When tetragonal perovskite TiPbO<sub>3</sub> (+1.5% (110) biaxial strain) is calculated with PBEsol on HSE06 bands + SOC, the Tr(μ<sub>h</sub>)/3 at T = 300 K is 54.94 cm2/V·s, the mean μ<sub>p</sub> within the strained plane at T = 300 K is 47.84 cm2/V·s and the hole mobility μ<sub>h</sub> normal to the plane of strain at 300 K is 69.13 cm2/V·s.
When GeSi7 (P3m1) is calculated with PBEsol on HSE06 bands + SOC (remark: doubtful), the Tr(μ<sub>h</sub>)/3 at T = 300 K is 2191 cm2/V·s, the μ<sub>h</sub> in the basal plane at 300 K is 2702 cm2/V·s, the mean μ<sub>p</sub> within the strained plane at T = 300 K is 1936 cm2/V·s and the hole mobility μ<sub>h</sub> normal to the plane of strain at 300 K is 2702 cm2/V·s.